{"formula": "β-Ga2O3", "sg": "C2/m", "case": "F on O's site next to a vacancy of Ga, on the Ga site with 4 O neighbours at a mean 1.84 Å and the O site with 3 Ga neighbours at a mean 1.91 Å, net spin 3 μB at charge +1 and 2 μB at charge 0, in a metastable form at charge +1", "xc": "DD-r2SCAN", "remark": "the host also self-traps holes; from an extrapolated curve; such barriers missed their lab check, and real ones can be far lower", "classical barrier for hole capture at charge state 0 (configuration-coordinate diagram) [eV]": 0.00}
{"formula": "IrO(chd)* → Ir(chd)* + O* over the Ir(100) slab", "case": "chd: 1,3-cyclohexadiene", "xc": "optB88-vdW//rev-vdW-DF2", "remark": "the same calculation in rev-vdW-DF2 missed its lab check", "E_TS − E_IS, with the adsorbed reactant as initial state [eV]": 0.57}
{"formula": "amorphous In-Zn-O with In:Zn = 2:1", "case": "In atom (bonded to 6 O; 3.68 Å from the defect) at an O vacancy (charge 0; the missing O was bonded to 3 In; nearest metals In at 1.6 Å, In at 2.0 Å, In at 2.4 Å, Zn at 3.1 Å and In at 3.5 Å)", "xc": "LAK on r2SCAN geometries", "remark": "such values missed their lab check, which had only other elements; a learned potential made the glass", "¹¹⁵In quadrupole coupling C_Q (eQV_zz/h) [MHz]": -92}
{"formula": "anatase (titanium dioxide)", "case": "vanadium substitutional on Ti, charge 0, spin 1/2, about Cs symmetry, nucleus: O with 1 V at 1.87 Å and 2 Ti at 1.97 to 1.98 Å, 1.87 Å from the atom with the most spin", "xc": "HSE", "oxygen-17 hyperfine interaction tensor eigenvalue closest to zero [MHz]": -4.08, "¹⁷O HFC principal value A_ii (second largest in magnitude) [MHz]": 4.99, "largest-magnitude principal value of the ¹⁷O hyperfine tensor [MHz]": 10.5, "A_iso^core(¹⁷O) [MHz]": -1.83}